Calculated properties

Crystal; Case; Method; Remark; Result
single gas-phase pair of neutral Si and Re atoms; lowest state found, referenced to the free atoms; scalar-relativistic r2SCAN; "not checked against measurements; lacks spin-orbit coupling, which matters here"; "two-body interaction energy at 1.5 Å separation 10.09 eV; two-body interaction energy at 1.6 Å separation 4.648 eV; two-body interaction energy at 1.8 Å separation -1.241 eV; two-body interaction energy at 2 Å separation -3.393 eV"
amorphous Al2O3 with 7.2 OH per nm²; "I atom (bonded to Si; accepting an H bond from O; one of 3 alike) of intact adsorbed SiI4, coverage 0.90 per nm²"; HSE06 ΔSCF on r2SCAN+rVV10 geometries; "not checked against measurements; one small patch, and a learned potential made the glass; the surface is metastable, as it has a lower form; at best metastable, as a reacted form is lower"; I 3d5/2 binding energy shift relative to I bonded to Si in gas-phase SiI₄ -2.11 eV
clean Mo(110) surface; "reaction [C5H7O2]* + MoO2Br2 → Br* + [C5H7O2]MoO2Br* at a full inhibitor layer of acetylacetone (enol) (bound by Hacac → C5H7O2* + ½ H2; 3.3 per nm²), slab cell with a surface area of 1.54 nm²"; rev-vdW-DF2//r2SCAN+rVV10; "not checked against measurements; from a constrained structure, not a true saddle; the true top may be higher"; transition-state level, with the zero of energy at the separated reactants 0.62 eV
CHCHCH(O)CHCCC* + O* -> CCHCH(O)CHCCC* + OH* on Ru (101̄1); -; rev-vdW-DF2; a much lower path may exist; "r(C···H) of the scissile bond in the transition structure 1.30 angstrom; forming H-O bond distance at the TS 1.30 angstrom; TS imaginary mode frequency with a frozen slab (absolute value) 1311 cm⁻¹; transition-state net Bader charge of the adsorbate -2.36 e; change in forward activation energy on including zero-point energy -0.09 eV"
low-density non-crystalline InGaZnO₄ (mass density 4.75 g/cm³); "O atom (bonded to 1 In and 3 Zn; 3.28 Å from the defect) at an O vacancy holding one H (charge -1; as H on metal; the missing O was bonded to 3 In; nearest metals In at 1.6 Å, In at 1.9 Å, In at 2.1 Å, Zn at 3.0 Å and Zn at 3.3 Å)"; LAK on r2SCAN geometries; "such values missed their lab check; a learned potential made the glass; it may ionize in a larger cell; metals trap two of the electrons, and in HSE06 such forms are almost never as stable as charge +1"; nuclear quadrupole coupling constant C_Q of ¹⁷O 2.26 MHz
the gas-phase oxidative addition Co(CH2CHCH2)(CO)2 + SiH2Cl2 → Co(CH2CHCH2)(SiH2Cl)Cl(CO)2; -; PBE0-D3(BJ)//ωB97X-D3(BJ); the same calculation in ωB97M-V missed its lab check on activation energies; ΔH‡(298 K) relative to separated reactants on the singlet surface 47.7 kJ mol⁻¹
displacement of H₂O from neutral [GaCl₃(H₂O)] by Cl⁻ in water to give the [GaCl₄]⁻ anion; -; r2SCAN-D4/SMD//B3LYP-D4 with no outer waters; "the same calculation in ωB97M-V/SMD missed its lab check; the method's mean absolute error on like measurements is 8.8 log units"; log10 K_assoc at T = 25 °C 12.8
gaseous Mo(PF3); name: (trifluorophosphine)molybdenum; ωB97M-V//ωB97X-D3(BJ); "not checked against measurements; a ground state's spin is unsure; spin-contaminated"; "vertical electron affinity 0.92 eV; adiabatic electron affinity (EA_a) 1.02 eV; VDE (anion) 1.10 eV"